1. reaction Zr(CH3O)(MeCp)(CH3)* → Zr(MeCp)(CH3)* + CH3O* on Al-terminated D023-ZrAl3(110): rev-vdW-DF2 TS Zr···O distance (bond cleavage) 3.20 Å, modulus of the imaginary harmonic frequency of the transition structure on a rigid slab 146 cm⁻¹, net charge on the adsorbate at the saddle point (Bader partitioning) -0.78 e, ZPE difference between transition state and initial state -0.04 eV